r2SCAN+rVV10 predicts that RbKPdSe₆ (P4₂/m, tetragonal) has a ΔEf of -0.61 eV atom⁻¹.
r2SCAN+U predicts that Cs₂NiO₃ (P-1, triclinic) has a ΔEf of -1.18 eV atom⁻¹.
r²SCAN gives KCoN (Pnma, orthorhombic) a ΔEf of 0.08 eV atom⁻¹.
r2SCAN+rVV10 predicts that NbI3 (Pmmn) has a ΔEf of -0.61 eV atom⁻¹.
r²SCAN predicts that Cu₄Rh₅O₁₀ (C2/m, monoclinic) has a ΔEf of -0.79 eV atom⁻¹.
r²SCAN predicts that CeTl (Cmcm) has a ΔEf of -0.42 eV atom⁻¹.
HSE gives SrMgF₄ (Cmc2₁, orthorhombic) a ΔEf of -3.86 eV atom⁻¹.
r2SCAN+U gives SrMnOF₄ (P2₁, monoclinic) a ΔEf of -3.13 eV atom⁻¹.
r2SCAN+U predicts that Sr₂CoTiO₆ (Fm-3m, cubic) has a ΔEf of -2.66 eV atom⁻¹.
r²SCAN predicts that W₃Ir (Pm-3n, cubic) has a ΔEf of -0.01 eV atom⁻¹.
GGA-PBE gives Ce₂Co₃Ga (R-3m, rhombohedral) a ΔEf of -0.32 eV atom⁻¹.
GGA-PBE predicts that NaNb₂O₄ (Pnnm, orthorhombic) has a ΔEf of -2.35 eV atom⁻¹.